{"compound": "lacunar spinel AlS8V4", "space_group": "F-43m", "method": "WC", "computed band gap [eV]": 0.0}
{"compound": "AsH8Na2O10P", "space_group": "Pm", "system": "at 6 GPa", "method": "r2SCAN", "volume [Å³ per atom]": 9}
{"compound": "hafnium nitride iodide (HfNI)", "space_group": "R-3m", "method": "PBE+D3(BJ)", "hole mass (harmonic mean over directions) [m_e]": 0.537}
{"compound": "KScTi2O6", "space_group": "I-42m", "method": "PBEsol", "computed band gap [eV]": 2.1}
{"compound": "PbSn4S5", "space_group": "I4/mmm", "method": "optB88-vdW", "formation energy [eV per atom]": -0.6}
{"compound": "MoN2Zr", "space_group": "P-3m1", "method": "r2SCAN", "density of states within about 0.2 eV of the Fermi level [states/eV per atom]": 0.275, "mean Fermi velocity [10⁵ m/s]": 3.844}
{"compound": "NbRhCoAg", "space_group": "Pmmm", "system": "+3% biaxial strain in the (001) plane", "method": "LDA", "density of states within about 0.2 eV of the Fermi level [states/eV per atom]": 0.294, "mean Fermi velocity [10⁵ m/s]": 3.530}
{"compound": "CrMoSb4", "space_group": "P2/m", "system": "-1.5% biaxial strain in the (001) plane, other dimensions held", "method": "PBEsol", "mean distance to the nearest neighbour [Å]": 2.657, "shortest distance from Cr to its first shell of neighbours [Å]": 2.644, "longest distance from Cr to its first shell of neighbours [Å]": 2.665}
{"compound": "LaLuAl2O6", "space_group": "I-42m", "method": "LDA", "volume [Å³ per atom]": 10}
{"compound": "WMoTe4", "system": "sheet", "method": "PBE", "lattice constant a [Å]": 3.548, "lattice constant b [Å]": 6.146, "mean distance to the nearest neighbour [Å]": 2.731, "height between the outermost atoms [Å]": 3.619, "shortest distance from Mo to its first shell of neighbours [Å]": 2.730, "longest distance from Mo to its first shell of neighbours [Å]": 2.732}
{"compound": "HO2Ta", "space_group": "P4/mmm", "system": "on the lattice of TaO2F", "method": "PBEsol", "remark": "doubtful", "hole mass (harmonic mean over directions) [m_e]": 1.725}
{"compound": "Zr2CN", "space_group": "P3m1", "method": "r2SCAN", "lattice constant a [Å]": 3.292, "lattice constant c [Å]": 16.11, "density [g/cm³]": 6.869, "mean distance to the nearest neighbour [Å]": 2.306}
{"compound": "ordered Cd0.5Hg0.5Cl2", "space_group": "C2/m", "method": "PET-OMAD-S+D3(BJ) (machine-learned potential)", "volume [Å³ per atom]": 24}
{"compound": "SrSn2Si2", "space_group": "P-3m1", "system": "+2.25% uniaxial strain along [0001], other dimensions held", "method": "LDA", "remark": "doubtful", "density of states within about 0.2 eV of the Fermi level [states/eV per atom]": 0.266}
{"compound": "CdFe2O8Sb2Sr2", "space_group": "I4/mmm", "method": "optB86b-vdW+U", "net magnetic moment [μB per atom]": 0.5}
{"compound": "La2AgZnSb4", "space_group": "P-4m2", "system": "-1% biaxial strain in the (001) plane", "method": "r2SCAN", "volume [Å³ per atom]": 26}
{"compound": "Li2NbO6Ta", "space_group": "R-3", "system": "+1% uniaxial strain along [1-100]", "method": "PBEsol", "energy relative to the unstrained cell [meV/atom]": 0.630, "uniaxial stress, positive in tension [GPa]": 2.170}
{"compound": "Li2NbSbO6", "space_group": "R-3", "method": "PBE", "volume [Å³ per atom]": 11}
{"compound": "MgGePSb", "space_group": "R3m", "method": "PBE", "formation energy [eV per atom]": 0.1}
{"compound": "Br2H2K2Zn", "space_group": "P4/mmm", "method": "r2SCAN+D3(BJ)", "density [g/cm³]": 3.153, "mean distance to the nearest neighbour [Å]": 2.459, "lattice constant a [Å]": 4.218, "lattice constant c [Å]": 9.040, "mean distance from the Zn site to its 4 nearest neighbours [Å]": 2.109}
{"compound": "InGa6AlN8", "space_group": "Cm", "system": "+1.5% uniaxial strain along [100]", "method": "PET-OMAD-S (machine-learned potential)", "energy relative to the unstrained cell [meV/atom]": 2.275, "uniaxial stress, positive in tension [GPa]": 4.144}
{"compound": "CLi", "space_group": "Immm", "method": "PBEsol", "computed band gap [eV]": 3.3}
{"compound": "Re6SiGeC2", "space_group": "P4/mmm", "method": "PBE", "density of states within about 0.2 eV of the Fermi level [states/eV per atom]": 0.961}
{"compound": "wurtzite gallium(III) phosphide", "method": "r2SCAN", "elastic constant C13 [GPa]": 34.23, "elastic constant C33 [GPa]": 201.9, "elastic constant C44 [GPa]": 47.30, "Poisson's ratio (Hill average)": 0.231, "Vickers hardness (empirical estimate) [GPa]": 8.747, "longitudinal speed of sound in a polycrystal [km/s]": 6.329, "experiment": "GaP (F-43m): Poisson's ratio = 0.31 (single crystal), Knoop hardness = 9.45 GPa (25 g load, varies by ±1550 MPa with indenter orientation), longitudinal speed of sound = 6.3 km/s"}